r2SCAN+rVV10//rev-vdW-DF2 gives the dissociation step *Ru(C2H4)Cl3 → *RuCl3 + *C2H4 on the (0001) facet of Ru (remark: this method puts whole depositions too far uphill) a surface reaction energy ΔE, each adsorbate in its own cell of 0.40 eV. optB88-vdW//rev-vdW-DF2 gives splitting of AlH(CH3)F* into AlHF* + CH3* on the mixed aluminum/rhodium-terminated RhAl(110) surface (remark: this method puts whole depositions too far uphill; a bond is so stretched that an adsorbate may be little more than its pieces) a surface reaction energy ΔE, each adsorbate in its own cell of 0.49 eV. rev-vdW-DF2//r2SCAN+rVV10 predicts that the reaction MoCl5 → MoCl4* + Cl* at a full inhibitor layer of 2,2,6,6-tetramethyl-3,5-heptanedione (enol) (bound by Hthd → C11H19O2* + ½ H2; 1.3 per nm²) on clean W(110) surface (1.48 nm² surface unit cell) (remark: not checked against measurements; other bonds change too) has a ΔE_rxn (separated reactants → adsorbed products) of -4.50 eV. optB88-vdW//rev-vdW-DF2 gives the reaction MoH2(EtCp)2* + O* → MoH2(EtCp)* + cyclo[C(CH2CH3)(O)CHCHCHCH]* on Mo(110) (remark: this method puts whole depositions too far uphill) a surface reaction energy ΔE, each adsorbate in its own cell of 1.10 eV. rev-vdW-DF2 gives the reaction HCO* → CO* + H* on Al/Ni-terminated NiAl(110) (remark: not checked against measurements) a surface reaction energy ΔE, each adsorbate in its own cell of -0.51 eV. ωB97M-V//r2SCAN+rVV10 with a CCSD(T) cluster correction gives the reaction O-SiH2(NHtBu)* + H2O → O-SiH2(OH)* + tBuNH2 (co-reactant's ligand exchange; following O-H* + SiH2(NHtBu)2 → O-SiH2(NHtBu)* + tBuNH2; the grafted Si is bonded to one O of the surface) on amorphous SiO2 with 4.1×10¹⁴ OH/cm² (surface cell area 1.45 nm²) (remark: not checked against measurements; one patch of a glass that a learned potential made; the by-product is still bonded) an E(adsorbed products) − E(separated reactants), before desorption of -0.34 eV and a product desorption energy of 0.13 eV. optB88-vdW//rev-vdW-DF2 predicts that the formation of MoN(PF3)2* and H* from Mo(NH)(PF3)2* on the Mo/N-terminated β-Mo2N(001) slab (remark: this method puts whole depositions too far uphill) has a surface reaction energy ΔE, each adsorbate in its own cell of 0.27 eV. r2SCAN+rVV10 predicts that the etch step Br2(g) → Br (held as an anion, near the surface but with no covalent bond to it) + Br (on 3 Mo) (Br2 breaking its Br-Br bond) on monolayer MoS2, with one top S in 16 missing (1.40 nm² supercell) (remark: not checked against measurements) has an energy change on forming the product from the separated reactants of -2.07 eV. r2SCAN+rVV10//rev-vdW-DF2 predicts that the surface reaction Ti(C6H6)2_ads → Ti(C6H6)_ads + C6H6_ads on C54 TiSi2(111), Si termination (remark: this method puts whole depositions too far uphill) has a surface reaction energy ΔE, each adsorbate in its own cell of -1.47 eV. r2SCAN+rVV10//rev-vdW-DF2 predicts that the reaction Rh(C2H4)(Cp)* → Rh(C2H4)* + (Cp)* on Rh(111) (remark: this method puts whole depositions too far uphill; the slab's lower magnetic state isn't used) has a surface reaction energy ΔE, each adsorbate in its own cell of -0.31 eV. optB88-vdW//rev-vdW-DF2 predicts that the elementary step IrF6* + Zn* → IrF5* + ZnF* on Ir(111) (remark: this method puts whole depositions too far uphill) has a surface reaction energy ΔE, each adsorbate in its own cell of -1.41 eV. rev-vdW-DF2 predicts that hydrogen loss from adsorbed SiH2Cl (SiH2Cl* → SiHCl* + H*) on the Ni/Si-terminated NiSi(010) slab with bulk axes b < a < c (remark: not checked against measurements) has a surface reaction energy ΔE, each adsorbate in its own cell of -0.67 eV. rev-vdW-DF2 predicts that the reaction Ti(N(CH3)2)2Cl2* + AlH(CH3)2* → Ti(N(CH3)2)2Cl* + AlH(CH3)2Cl* on Al-terminated γ-TiAl(110) (remark: this method puts whole depositions too far uphill; a bond is so stretched that an adsorbate may be little more than its pieces) has a surface reaction energy ΔE, each adsorbate in its own cell of 0.14 eV. r2SCAN+rVV10//rev-vdW-DF2 gives B–O bond scission of BO* to B* + O* over the Si termination of NbSi2(10-12) (remark: not checked against measurements; the surface itself rearranges) a surface reaction energy ΔE, each adsorbate in its own cell of -0.74 eV. r2SCAN+rVV10//rev-vdW-DF2 gives loss of one H atom from adsorbed AlH(CH3) to the surface, forming Al(CH3)* and H*, on Al-terminated RuAl(100) (remark: this method puts whole depositions too far uphill) a surface reaction energy ΔE, each adsorbate in its own cell of 0.99 eV. RPBE//rev-vdW-DF2 gives HCl(ads) + O(ads) → OH(ads) + Cl(ads) on Al-terminated Al3Ti(110) (remark: not checked against measurements) a surface reaction energy ΔE, each adsorbate in its own cell of -0.65 eV. RPBE//r2SCAN+rVV10 gives the reaction N-H* + N-Hf(NEtMe)3* → (N)2Hf(NEtMe)2* + HNEtMe (later ligand exchange; following N-H* + Hf(NEtMe)4 → N-Hf(NEtMe)3* + HNEtMe; the grafted Hf is bonded to one NH and one NH2 of the surface) on β-Si3N4(0001) with 6.0 NH2 and 6.0 NH per nm² (1.50 nm² cell) (remark: not checked against measurements) a ΔE_rxn (separated products) of -0.64 eV, a reaction energy including product desorption, at the best site found of -0.72 eV, an energy of reaction to the adsorbed products (desorption not included) of 0.18 eV and a product desorption energy of -0.82 eV. r2SCAN+rVV10 predicts that the reaction [C4H9O3P]H* + MoF6 → [C4H9O3P]MoF5* + HF at a full inhibitor layer of butylphosphonic acid (bound by BuPO3H2 + OH* → PC4H10O3* + H2O; 5.4 per nm²), less one molecule per cell, on amorphous Al2O3 with 7.2 OH per 100 Å² of surface (1.11 nm² surface unit cell) (remark: not checked against measurements; one patch of a glass that a learned potential made; the reference layer relaxed to a lower form; the slab has a lower form) has a ΔE_rxn (separated reactants → separated products) of -0.55 eV. rev-vdW-DF2//r2SCAN+rVV10 predicts that the reaction [C6H6N]* + Hf(NMe2)4 → NMe2* + [C6H6N]Hf(NMe2)3 (Hf(NMe2)4 = tetrakis(dimethylamido)hafnium) at a full inhibitor layer of aniline (bound by aniline + OH* → C6H6N* + H2O; 4.2 per nm²), less one molecule per cell, on OH-covered Cu2O(100) (5.6 bridging OH per nm²), a model for native Cu oxide (1.43 nm² surface unit cell) (remark: not checked against measurements; in the adsorbed product the ligand only bridges to the surface) has a ΔE_rxn (separated reactants → adsorbed products) of 1.64 eV. optB88-vdW//r2SCAN+rVV10 gives the reaction O-[C4H12NSi]* + Ru(EtCp)2 → O-Ru(EtCp)* + [C4H12NSi]EtCp* (Ru(EtCp)2 = bis(ethylcyclopentadienyl)ruthenium) at a full inhibitor layer of bis(dimethylamino)dimethylsilane (bound by SiMe2(NMe2)2 + H* → SiC4H12N* + C2H7N; 2.0 per nm²), less one molecule per cell, on amorphous TiO2 with 4.1 OH per 100 Å² of surface (1.46 nm² surface unit cell) (remark: not checked against measurements; one patch of a glass that a learned potential made) a ΔE_rxn (separated reactants → adsorbed products) of 1.51 eV. rev-vdW-DF2 gives CH3NH* → CH3N* + H* on the Si-terminated (10-11) surface of hexagonal MoSi2 (remark: not checked against measurements) a surface reaction energy ΔE, each adsorbate in its own cell of 0.06 eV. r2SCAN+rVV10//rev-vdW-DF2 gives loss of one I atom from adsorbed SiH3I to the surface, forming SiH3* and I*, on Si-terminated NiSi2(111) (remark: not checked against measurements) a surface reaction energy ΔE, each adsorbate in its own cell of -1.17 eV. rev-vdW-DF2 predicts that CH3N(C)CHCH2* dissociation to CH3N(C)CHCH* + H* on the CoAl(110) surface exposing both Al and Co (remark: not checked against measurements; the program warned about an electronic state) has a surface reaction energy ΔE, each adsorbate in its own cell of -0.86 eV. ωB97M-V//r2SCAN+rVV10 predicts that the reaction H* + H* → H2(g) (recombinative desorption) at two neighbouring atoms of a step's edge (C-H and C-H) on H-saturated 4H-SiC(0001) with single-bilayer steps (surface cell area 2.62 nm²) (remark: not checked against measurements; its electronic state is in doubt) has an energy of reaction to the adsorbed products (desorption not included) of 4.58 eV and a product desorption energy of 0.07 eV.